First-principles data

Crystal, Symmetry, Case, experimental value, Method, Remark, Result
Sc₂Te, -, "thin (100)-oriented layer, about 8 Å thick", -, DFT (PBEsol), -, work function 3.57 eV
ScAl₂ (112̄0) surface, P6/mmm, 11.1 Å film, -, WC, doubtful, density of states within about 0.2 eV of the Fermi energy 0.566 states/eV per atom
Mn₂FeGa (110) surface, Fm3̄m, 6.1 Å film, -, HSE12, doubtful, work function 4.39 eV
GaAl₄AsSb₄, Imm2, -, -, DFT (r2SCAN), -, directional harmonic mean hole mass ⟨1/mh*⟩⁻¹ 0.187 m_0
Ti5Nb5Mo2, C2/m, "V substituting for Nb (next to 2 Mo, 4 Nb and 8 Ti), 6.67% V", -, TASK, -, density of states within about 0.4 eV of the Fermi energy 1.250 states/eV per atom
zircon-type GdVO₄, -, -, -, N12, -, largest atomic spin magnetic moment 6.752 μB
PbSnTe₂ (112̄0) surface, R3̄m, 9.0 Å film, -, hybrid DFT (HSE06), -, theoretical energy gap 1.08 eV
FePt₃Ni₈, P2/m, -, -, hybrid DFT (HSE06), -, density of states within about 0.4 eV of the Fermi energy 0.323 states/eV per atom; spin polarisation in the vicinity of the Fermi level -45.52 %; largest atomic spin magnetic moment 3.567 μB
Ag14SnGe, Amm2, "neutral Sn-on-Ag antisite (site 4 of 7), 32-atom cell, from the pure elements", -, DFT (PBEsol), -, E_form -0.11 eV
Ta7Ag, Im-3m, -, -, DFT (PBEsol), -, maximum phonon frequency at Γ (simulation cell) 188.4 cm⁻¹; mixing energy relative to Ta and Ag in the Im3̄m structure 105.1 meV atom⁻¹; polycrystalline Poisson's ratio ν (Hill average) 0.355; polycrystalline longitudinal sound velocity 4.211 km s⁻¹; transverse acoustic velocity vT in polycrystalline form 1.999 km s⁻¹; Debye temperature from elastic constants 258.2 K
LaCuGa₆, P4/mmm, -, -, AM05, -, density of states within about 0.4 eV of the Fermi energy 0.258 states/eV per atom
MgNi₂In₄ (101̄1) surface, R3̄m, 7.4 Å film, -, DFT (r2SCAN), -, surface energy σ 0.89 J m⁻²
Zr₂Co₂Sn (100) surface, P4/mbm, 3.5 Å film, -, DFT (PBEsol), -, work function 3.47 eV
Pt₃Au, Pmmm, -, -, r²SCAN+SOC, -, formation energy from the elements 0.05 eV atom⁻¹
Ca₃AuIn₃Ge₂ (101̄0) surface, P6̄2m, 19.0 Å film, -, DFT (PBEsol), -, surface energy σ 0.88 J m⁻²
Cs₂BaI₄, C2/m, "neutral cesium-site vacancy (V_Cs), 28-atom cell", -, r²SCAN+D4, "doubtful: the moment doesn't fit the electron count, so bands are partly filled on this k-mesh", cell spin magnetic moment 0.500 μB; largest atomic spin magnetic moment 0.159 μB
YScSb (100) surface, P4/nmm, 4.3 Å film, -, HSE03, -, theoretical energy gap 0.00 eV
Ta₅Ru (110) surface, C2/m, 9.2 Å film, -, r²SCAN+rVV10, -, density of states within about 0.2 eV of the Fermi energy 0.782 states/eV per atom
LiAcSbH, P3m1, "neutral hydrogen-site vacancy (V_H), 32-atom cell", -, BLYP, -, cell spin magnetic moment 0.907 μB; largest atomic spin magnetic moment 0.058 μB
ZrCuAl (101̄0) surface, P6̄2m, 5.7 Å film, -, DFT (r2SCAN), -, density of states within about 0.2 eV of the Fermi energy 1.042 states/eV per atom
PbAt2, R-3m, -, -, DFT (LDA), -, directional harmonic mean hole mass ⟨1/mh*⟩⁻¹ 0.562 m_0
Hg₂GeTe₄, I4̄, -, -, DFT (r2SCAN), -, unit-cell parameter a 6.176 Å; c 12.33 Å
W₂MoS₅Te, P3m1, "neutral molybdenum-site vacancy (V_Mo), 36-atom cell", -, optB86b-vdW, "doubtful: the moment doesn't fit the electron count, so bands are partly filled on this k-mesh", theoretical energy gap between occupied and unoccupied states 0.000 eV
Y₈O₅N, C222, -, -, MACE-MPA-0 (machine-learned potential), -, formation energy from the elements -2.35 eV atom⁻¹
BaTl₂S₂, R3̄m, -, -, r²SCAN+rVV10, -, theoretical largest gap near EF 1.929 eV; theoretical energy gap between occupied and unoccupied states 1.929 eV
SrCrMn₂F₈, Cmmm, -, -, DFT (r2SCAN), not the ground state, theoretical energy gap 0.96 eV
Zr₃AlC₂ MAX phase, -, "mercury dopant on an aluminum site (Hg_Al), 1 in 6", -, DFT (PBEsol), -, substitution energy 0.18 eV
CaO (101̄0) surface, P6₃/mmc, 10.3 Å film, CaO (Fm-3m): electron affinity = 0.8 eV (approximate), HISS, -, electron affinity (EA) 0.99 eV
Pt2SSe3, -, "In substituting for Pt (next to 6 Se) in a sheet, 1 in 12", -, DFT (PBEsol), doubtful, work function 5.86 eV
In₃P₂Sb (110) surface, Cmc2₁, 12.7 Å film, -, DFT (r2SCAN), -, valence band maximum below the vacuum level 5.23 eV
MgBeGe₂P₃Sb, P1, -, -, r²SCAN-L, -, conduction-band effective mass 0.25 m_0
PdAuSn₄, P4/mmm, "indium dopant on a tin site (In_Sn), 1 in 16", -, SevenNet-l3i5 (machine-learned potential), -, substitution energy -0.18 eV